Relaxed structures from a DFT study of interstitial F near the interface of amorphous HfO2 on amorphous InGaZn4O7

They can include metastable forms and reference structures, such as a clean host or a free molecule. Learned potentials proposed many of the starting structures, and made any amorphous part.

A periodic cell (FGa22Hf80In22O314Zn88, charge +1), relaxed in HSE06:
527
Lattice="11 11 0 -11 11 0 0 0 26.5684" pbc="T T T"
O 4.411 8.576 0.042
O -6.615 8.595 0.123
O 3.009 6.453 0.545
O -0.019 7.11 0.542
O 2.959 17.456 0.64
O 0.056 18.141 0.615
In 1.567 2.544 0.787
O -4.219 8.933 0.902
O 6.763 8.948 0.947
O -1.283 9.472 0.886
In 1.485 13.488 0.858
O -1.248 20.513 0.947
Zn 0.155 10.77 1.049
Zn -3.648 7.068 1.105
Zn -10.824 10.84 1.065
Zn -3.606 18.114 1.215
O -4.833 5.524 1.323
O 1.352 4.49 1.403
Zn -8.146 8.353 1.429
Zn 2.89 8.35 1.351
O -9.129 9.968 1.441
O 1.887 9.952 1.394
Zn -5.068 12.712 1.444
Zn 5.914 12.769 1.425
O -4.78 16.547 1.377
O -5.823 10.924 1.536
O 5.156 10.957 1.511
O 1.288 15.45 1.459
In -3.012 10.47 1.579
In 7.984 10.487 1.593
Zn 4.431 6.045 1.929
O -0.088 1.626 1.994
O -0.12 12.558 2.026
Zn 4.423 17.021 1.972
Zn -0.811 7.891 2.183
Zn -7.672 11.049 2.15
Zn 3.313 11.042 2.165
Zn -0.777 18.929 2.245
O -3.157 12.394 2.308
O 7.845 12.419 2.28
O -8.329 12.877 2.422
Zn -5.455 9.109 2.501
Zn 5.531 9.148 2.543
O 2.636 12.849 2.479
O -5.571 14.217 2.522
O 5.413 14.199 2.592
Ga -1.67 2.354 2.747
O -2.096 4.11 2.679
Zn -4.077 4.346 2.705
O -2.086 15.1 2.722
O -2.555 7.221 2.776
O 4.209 7.809 2.837
Ga -1.68 13.337 2.782
Zn -4.061 15.342 2.765
O -2.517 18.25 2.841
O -6.784 7.799 2.871
Zn 1.494 5.162 3.168
Zn 1.49 16.157 3.202
O 3.482 5.41 3.567
O 0.134 6.488 3.647
O -3.95 9.923 3.57
O 7.054 9.947 3.594
O 3.469 16.407 3.613
Zn 1.018 1.849 3.683
Zn 1 12.838 3.731
In -7.226 14.217 3.701
In 3.752 14.198 3.739
O 0.144 17.486 3.695
O -0.726 9.153 3.92
O -7.019 10.596 4.014
O 3.99 10.564 4.011
O -0.703 20.161 3.962
In -1.948 5.684 4.118
In -1.933 16.694 4.16
O 1.754 3.528 4.392
Zn -2.77 8.653 4.42
Zn -5.212 11.208 4.388
Zn 5.782 11.208 4.425
O 1.745 14.522 4.435
O -1.018 1.871 4.486
Zn 8.24 8.697 4.492
O -1.016 12.864 4.514
O -3.898 4.863 4.624
Ga 3.617 7.029 4.59
O 2.196 8.348 4.579
Ga 3.625 18.035 4.609
O 2.204 19.349 4.603
Zn -0.845 10.925 4.73
Zn 10.168 10.944 4.743
O -3.888 15.874 4.655
Ga 0.418 7.931 4.771
Ga 0.427 18.931 4.813
O -5.96 13.092 5.016
O 5.026 13.064 5.049
O -9.706 11.316 5.082
O 1.288 11.293 5.102
Ga -8.254 10.032 5.178
Ga 2.745 10.018 5.178
Zn -4.61 14.364 5.538
Zn 6.38 14.352 5.5
O -2.708 7.176 5.661
O -5.934 7.39 5.692
O 5.057 7.392 5.675
O -2.709 18.188 5.702
O -0.943 4.95 5.848
Zn 1.062 4.677 5.872
Zn 1.065 15.677 5.914
O -0.938 15.95 5.885
Zn -1.422 3.05 6.084
Zn -4.469 6.137 6.078
O -2.102 10.412 6.109
O 8.902 10.398 6.11
Zn -1.411 14.05 6.114
Zn -4.472 17.158 6.096
O 2.398 6.08 6.202
O 2.397 17.087 6.267
O 6.007 10.826 6.406
O -4.986 10.865 6.377
Ga 1.204 1.353 6.637
O 0.1 7.925 6.575
O 0.097 18.919 6.609
Zn -5.636 8.989 6.747
Ga 1.203 12.334 6.658
O -3.211 13.42 6.746
O 7.784 13.405 6.734
Zn 5.319 8.944 6.829
Zn -6.317 12.333 6.758
Zn 4.689 12.302 6.785
O 0.487 2.999 6.904
O -7.691 9.51 6.89
O 3.282 9.487 6.896
Ga -3.307 11.513 6.941
Ga 7.685 11.491 6.947
O 0.491 13.983 6.929
O -5.633 15.516 6.903
O 5.37 15.51 6.894
In -1.529 6.56 7.311
Zn -0.81 9.562 7.347
O -8.133 12.136 7.395
O 2.87 12.11 7.406
In -1.533 17.561 7.35
Zn -0.806 20.563 7.378
Zn 3.714 5.325 7.462
Zn 2.017 7.677 7.537
Zn 3.717 16.299 7.493
Zn 1.992 18.657 7.575
O 0.121 0.303 7.696
O 0.112 11.293 7.713
O -3.359 5.529 7.987
O -3.367 16.536 8.012
O 6.282 8.331 8.427
O -4.661 8.351 8.355
In 6.591 14.663 8.426
Ga -8.326 10.471 8.471
Ga 2.677 10.454 8.495
O -5.761 13.048 8.503
O 5.256 13.024 8.514
In -4.427 14.693 8.457
Zn 0.645 3.899 8.701
O -0.318 5.582 8.726
O -1.627 8.396 8.727
O -3.313 11.269 8.75
Zn 0.652 14.89 8.724
O -0.309 16.574 8.745
O 3.494 6.888 8.767
O 7.705 11.252 8.753
O -1.611 19.397 8.759
O 1.465 20.109 8.846
O 2.605 4.163 8.913
O 1.464 9.094 8.86
O 2.62 15.157 8.896
O 3.491 17.905 8.858
Zn -7.678 13.373 9.21
Zn 3.333 13.364 9.209
Ga 0.259 0.932 9.43
Ga 0.253 11.929 9.445
Zn -6.367 8.367 9.462
In -4.252 6.466 9.602
O 4.194 10.247 9.635
O -6.802 10.265 9.602
Zn 5.754 11.52 9.616
Zn -5.255 11.551 9.6
In -4.253 17.504 9.623
Zn 4.571 8.312 9.673
O -0.307 2.601 9.795
In -3.316 9.357 9.794
In 7.71 9.351 9.832
O -8.942 11.791 9.824
O 2.054 11.797 9.823
O -0.306 13.598 9.815
O 5.357 15.913 10.027
O -5.64 15.946 10.066
In -0.113 8.948 10.244
In -0.061 19.954 10.298
In 3.304 5.559 10.422
O -0.893 10.888 10.375
O 10.133 10.899 10.387
Zn -2.752 12.365 10.438
Zn 8.275 12.368 10.421
O -3.648 14.136 10.421
O 7.382 14.139 10.399
Ga -0.724 5.935 10.453
In 3.307 16.519 10.45
Ga -0.711 16.937 10.474
O -4.939 7.989 10.848
O -2.566 6.124 10.876
O 6.224 8.056 10.937
O -2.556 17.13 10.878
O 4.074 13.121 11.044
O 0.48 7.166 11.069
O -4.109 10.998 11.089
O 6.934 11.016 11.1
O -6.944 13.128 11.055
O 0.545 18.137 11.057
Zn -5.446 14.381 11.382
Zn 5.577 14.366 11.356
O -2.085 8.884 11.472
In -7.663 11.002 11.535
In 3.333 11.03 11.542
O -2.008 19.884 11.499
Zn -2.555 4.277 11.629
O 3.732 7.329 11.586
Zn -2.573 15.288 11.634
O -0.537 4.573 11.701
O -0.574 15.57 11.722
Zn -0.238 2.634 11.751
Zn -0.242 13.641 11.77
O -9.393 9.826 11.938
O 1.579 9.917 11.963
O 2.413 4.729 12.146
Zn 2.019 8.054 12.098
O 2.301 15.625 12.073
O 3.711 17.914 12.08
Zn -1.566 10.629 12.232
Zn 9.441 10.643 12.245
Zn 2.054 18.969 12.169
O -1.925 12.607 12.292
O 9.089 12.623 12.297
Zn -8.262 13.72 12.39
Zn 2.744 13.704 12.407
Zn -2.692 7.398 12.536
Zn -2.73 18.413 12.525
Ga -5.829 7.954 12.556
Ga 5.163 8.03 12.586
O -6.289 9.734 12.574
O 4.741 9.834 12.627
O 1.029 1.858 12.949
Zn -4.637 10.791 12.939
Zn 6.413 10.831 12.95
O 1.01 12.887 12.991
Zn 0.579 5.491 13.062
Zn 0.565 16.453 13.075
O -5.858 15.006 13.21
O 5.152 15.038 13.165
O 6.509 7.028 13.417
O -4.451 7.051 13.413
O -7.257 11.926 13.461
O 3.692 12.013 13.459
O -2.806 4.129 13.552
O -2.819 15.106 13.559
Zn 3.489 16.151 13.611
O 1.442 7.17 13.715
Zn -9.945 10.86 13.686
Zn 1.038 10.909 13.701
Zn 3.48 4.979 13.809
O -4.463 12.615 13.803
O 6.553 12.652 13.793
O 1.375 18.133 13.774
O -1.433 6.683 13.869
O -0.807 9.993 13.878
Ga -2.739 13.278 13.857
Ga 8.282 13.301 13.866
O -1.493 17.682 13.896
O -0.798 20.989 13.893
Zn -4.499 5.111 13.963
Zn -4.503 16.097 13.964
Zn -0.242 8.148 14.299
O -3.846 9.608 14.297
O 7.182 9.59 14.273
Zn -0.276 19.124 14.331
O 2.923 3.146 14.41
O 2.953 14.26 14.416
O -0.067 4.297 14.619
O 4.485 8.161 14.628
Zn -6.925 10.25 14.604
Zn 4.058 10.315 14.585
O -6.489 8.211 14.734
Hf -6.2 13.207 14.702
Hf 4.805 13.282 14.663
O -0.074 15.295 14.652
O -8.819 9.725 14.893
O 2.19 9.767 14.909
Hf 1.08 2.672 14.977
Hf 1.14 13.727 14.988
O -1.721 12.531 15.188
O 9.327 12.566 15.187
Hf -1.716 5.283 15.337
Hf -1.737 16.271 15.35
Hf 2.564 7.73 15.389
Hf -2.265 10.343 15.38
Hf 8.741 10.331 15.382
O 3.101 16.779 15.443
Hf 2.56 18.725 15.419
O 3.036 5.759 15.514
Hf 6.507 7.848 15.504
Hf -4.498 7.865 15.52
O -3.731 5.921 15.604
O -10.045 11.835 15.582
O 0.96 11.895 15.612
O -3.749 16.896 15.61
O -6.233 11.673 16.036
O 4.76 11.727 15.995
O 5.103 14.794 16.044
O 0.626 7.947 16.116
O -2.533 8.364 16.116
O -5.964 14.764 16.06
O -2.556 19.36 16.135
O -2.809 3.79 16.226
O -2.826 14.77 16.24
O 0.625 18.95 16.162
O 7.534 11.487 16.532
O -0.749 10.014 16.618
O -3.464 11.456 16.583
O -0.772 20.994 16.642
O 1.778 3.289 16.788
O 1.828 14.333 16.824
O 5.824 9.142 16.94
Hf -9.707 10.261 16.862
Hf 1.304 10.292 16.856
O -5.624 6.561 17.013
O 5.389 6.599 16.999
O -5.128 9.092 17.026
O -1.182 6.039 17.127
Hf 3.386 15.649 17.113
O -1.209 17.032 17.142
Hf 3.331 4.604 17.185
O -8.11 8.76 17.191
O 2.884 8.752 17.169
Hf -2.277 13.078 17.224
Hf 8.721 13.096 17.216
Hf -4.41 4.736 17.365
Hf -0.913 8.052 17.444
Hf -4.432 15.709 17.369
Hf -0.92 19.036 17.482
Hf 5.831 11.099 17.633
Hf -5.162 11.058 17.686
O -0.775 3.512 18.061
Hf 4.478 7.962 18.141
O -9.083 11.685 18.074
O 1.933 11.702 18.084
O -0.769 14.506 18.066
Hf -6.533 7.921 18.18
O -0.882 1.029 18.291
O -0.873 12.033 18.322
O -3.773 13.839 18.333
O 7.231 13.873 18.321
O 2.969 17.229 18.333
O 2.986 6.22 18.375
Hf 0.877 2.284 18.501
Hf 0.9 13.307 18.509
O -6.129 15.263 18.518
O 4.876 15.279 18.5
O 0.348 9.368 18.625
O 0.326 20.381 18.644
O -3.321 5.829 18.744
O -3.357 16.772 18.745
O -2.235 8.663 18.933
O 4.683 9.932 18.914
O -6.294 9.86 18.978
O -3.53 11.255 19.047
O 7.462 11.284 19.003
O -2.254 19.649 18.965
O 2.301 3.789 19.149
Hf -1.449 5.109 19.182
O -5.925 12.451 19.21
O 5.08 12.52 19.2
O 2.299 14.8 19.226
Hf -1.488 16.088 19.185
O 0.281 17.847 19.339
O 0.287 6.824 19.353
Hf -1.669 10.61 19.591
Hf 9.325 10.611 19.565
O -5.386 7.409 19.835
O 5.639 7.575 19.809
Hf 1.83 5.637 20.092
Hf -6.828 14.186 20.087
Hf 4.169 14.251 20.082
Hf 1.829 16.681 20.072
Hf -3.353 7.67 20.281
Hf -3.821 12.965 20.319
Hf 7.184 12.992 20.302
O -2.366 3.628 20.381
Hf 7.643 7.696 20.356
Hf 1.045 8.755 20.361
O -2.375 14.608 20.407
Hf 1.03 19.767 20.384
O 0.583 1.967 20.498
Hf 4.345 11.016 20.518
O 0.629 12.977 20.515
O 2.732 7.541 20.649
O -8.635 10.299 20.621
O 2.397 10.281 20.587
Hf -6.669 10.938 20.573
O -0.08 4.645 20.735
O -0.081 15.655 20.729
O 2.707 18.559 20.667
O 8.951 12.117 20.847
O -2.035 6.387 20.927
O -2.044 12.12 20.894
O -2.03 17.376 20.915
O -0.178 21.323 21.043
O -0.136 10.317 21.053
O -5.143 14.327 21.124
O 5.88 14.414 21.107
O -7.692 12.644 21.157
O 3.306 12.67 21.17
O 3.549 15.993 21.201
O 3.416 4.797 21.256
O -2.658 9.501 21.306
O 8.279 9.496 21.331
O -4.861 11.479 21.434
O 6.147 11.521 21.42
Hf -1.013 2.731 21.563
Hf 4.632 7.526 21.61
Hf -0.964 13.725 21.552
Hf -6.321 7.357 21.672
Hf 1.573 11.688 21.848
F -5.253 16.711 21.801
O -6.301 9.412 21.908
O 4.723 9.496 21.869
Hf -9.439 11.742 21.853
O -0.058 7.953 22.06
O -0.08 18.954 22.069
O -4.297 7.956 22.151
O 1.368 5.876 22.336
O 6.66 7.9 22.262
O 1.367 16.905 22.32
Hf -0.79 16.872 22.427
Hf -0.817 5.876 22.46
O -5.275 5.871 22.661
Hf -4.401 10.007 22.706
Hf 6.619 10.038 22.7
O -3.284 13.544 22.744
O 7.832 13.524 22.681
O 1.565 3.027 22.852
Hf -1.119 9.849 22.864
O -0.172 12.145 22.941
Hf -1.04 20.919 22.906
O -0.202 1.072 22.99
O -9.543 9.715 23.026
O 1.579 9.711 23.022
O 1.675 14.24 22.972
Hf -4.483 15.105 22.966
Hf 6.517 15.053 22.97
Hf 2.776 4.462 23.149
Hf 2.921 15.65 23.139
O -0.754 3.925 23.208
O -0.789 14.947 23.187
O 3.555 7.41 23.286
O -2.745 5.484 23.427
Hf 1.516 7.671 23.439
O -2.835 16.555 23.388
O 3.548 18.251 23.358
Hf 1.528 18.683 23.438
O -2.726 10.878 23.57
O 8.286 10.885 23.567
O -6.417 14.464 23.582
O 4.591 14.461 23.622
O -8.507 11.871 23.735
O -2.175 8.262 23.799
O 2.349 11.968 23.788
O -2.077 19.325 23.871
Hf -3.905 7.063 24.101
O 5.514 5.973 24.151
O -5.276 11.568 24.236
O 5.73 11.584 24.236
Hf -3.685 18.213 24.278
Hf 0.428 2.445 24.523
O -0.049 6.707 24.484
O -4.951 8.873 24.499
O 6.101 8.891 24.538
Hf 0.518 13.437 24.506
O -0.006 17.745 24.52
Hf -3.277 12.493 24.656
Hf 7.716 12.495 24.655
O 2.467 5.706 24.758
O -0.228 9.652 24.765
Hf -6.909 12.828 24.809
Zn -1.904 4.165 24.907
Hf 4.044 12.868 24.855
Zn -1.879 15.098 24.907
O 2.465 16.647 24.861
O -0.22 20.778 24.858
Hf -9.142 10.429 25.01
Hf 1.831 10.403 25.012
O -3.83 14.612 25.008
O 7.156 14.572 24.965
O -1.482 13.078 25.103
O -1.506 2.104 25.161
O 2.154 19.415 25.247
O -5.407 6.108 25.263
Hf 3.927 7.171 25.34
O 2.164 8.367 25.263
O 2.388 2.961 25.426
Hf -7.098 7.142 25.462
O 5.765 6.068 25.577
O 2.383 13.888 25.595
O -0.021 4.129 25.711
Hf -1.159 8.079 25.654
O 3.662 11.006 25.746
O -0.029 15.103 25.715
Hf -1.012 19.157 25.745
O -7.329 11.03 25.805
O -2.803 6.952 25.906
O 0.864 0.938 26.044
O 0.807 11.871 26.042
O -2.673 18.062 26.042
Hf -5.443 10.154 26.075
Hf 5.555 10.189 26.081
Hf 1.117 5.664 26.345
O -3.733 11.376 26.333
O 7.286 11.365 26.323
Zn 5.891 15.385 26.272
O -5.904 13.516 26.383
O 5.105 13.575 26.371
Hf 1.101 16.62 26.397
Zn -5.002 15.212 26.486
